First-principles data

## LiZrGa2 [No. 123]
r²SCAN results
density ρ: 5.91 g/cc
formation energy ΔE_cp relative to the most competing phases: 31 meV atom⁻¹
crystal binding energy relative to isolated atoms: 3.76 eV/atom
density of states at the Fermi level: 0.25 per eV per atom

## ZrAs [No. 225], spin-unpolarized
r2SCAN+rVV10 results
density ρ: 6.84 g/cc
crystal binding energy relative to isolated atoms: 5.81 eV/atom
density of states at the Fermi level: 0.497 per eV per atom

## AlTi4N3 MAX phase
GGA-PBEsol results
density ρ: 4.89 g/cc
formation energy ΔE_cp relative to the most competing phases: -22 meV atom⁻¹
density of states at the Fermi level: 0.15 per eV per atom
lab value: density 4.7 g/cm³ (413 MAX phase)

## Os2Pt [No. 63]
r²SCAN results
density ρ: 22.03 g/cc
formation energy ΔE_cp relative to the most competing phases: 126 meV atom⁻¹
crystal binding energy relative to isolated atoms: 7.18 eV/atom
density of states at the Fermi level: 0.78 per eV per atom

## Hf3Nb3N [No. 227]
r²SCAN results
density ρ: 11.28 g/cc
formation energy ΔE_cp relative to the most competing phases: 78 meV atom⁻¹
crystal binding energy relative to isolated atoms: 6.69 eV/atom
density of states at the Fermi level: 0.97 per eV per atom

## Gd(SH)S [No. 11]
r2SCAN+rVV10 results
density ρ: 4.76 g/cc
formation energy ΔE_cp relative to the most competing phases: 6 meV atom⁻¹
crystal binding energy relative to isolated atoms: 4.75 eV/atom

## Ag2CdSiSeS3 [P1]
r²SCAN results
density ρ: 4.78 g/cc
formation energy ΔE_cp relative to the most competing phases: 14 meV atom⁻¹
crystal binding energy relative to isolated atoms: 3.40 eV/atom

## Ag2InBSe4 [I-4]
r²SCAN results
density ρ: 5.82 g/cc
formation energy ΔE_cp relative to the most competing phases: 33 meV atom⁻¹
crystal binding energy relative to isolated atoms: 3.38 eV/atom

## Ni2O(PO4) [No. 62]
r²SCAN results
density ρ: 4.65 g/cc
formation energy ΔE_cp relative to the most competing phases: 16 meV atom⁻¹
crystal binding energy relative to isolated atoms: 5.06 eV/atom
density of states at the Fermi level: 0.08 per eV per atom

## Nb5Se4 [No. 87]
r2SCAN+rVV10 results
density ρ: 7.69 g/cc
formation energy ΔE_cp relative to the most competing phases: 1 meV atom⁻¹
crystal binding energy relative to isolated atoms: 5.78 eV/atom
density of states at the Fermi level: 0.53 per eV per atom

## YMgO [Cmce]
r²SCAN results
density ρ: 3.41 g/cc
formation energy ΔE_cp relative to the most competing phases: 66 meV atom⁻¹
crystal binding energy relative to isolated atoms: 5.02 eV/atom
density of states at the Fermi level: 0.17 per eV per atom

## CaAg2O4 [No. 88]
r2SCAN+U results
density ρ: 5.99 g/cc
formation energy ΔE_cp relative to the most competing phases: -82 meV atom⁻¹

## TlBa16Al31O64 [No. 1]
r²SCAN results
density ρ: 4.21 g/cc
formation energy ΔE_cp relative to the most competing phases: 9 meV atom⁻¹
crystal binding energy relative to isolated atoms: 6.19 eV/atom

## In11TiW12O48 [No. 65]
HSE results
density ρ: 8.30 g/cc
formation energy ΔE_cp relative to the most competing phases: 78 meV atom⁻¹

## Ti3Se3S [No. 176]
r2SCAN+rVV10 results
density ρ: 4.80 g/cc
formation energy ΔE_cp relative to the most competing phases: -14 meV atom⁻¹
crystal binding energy relative to isolated atoms: 5.18 eV/atom
density of states at the Fermi level: 0.28 per eV per atom

## Zr5As2Te4 [R-3m]
r2SCAN+rVV10 results
density ρ: 6.90 g/cc
formation energy ΔE_cp relative to the most competing phases: 12 meV atom⁻¹
crystal binding energy relative to isolated atoms: 5.33 eV/atom
density of states at the Fermi level: 0.29 per eV per atom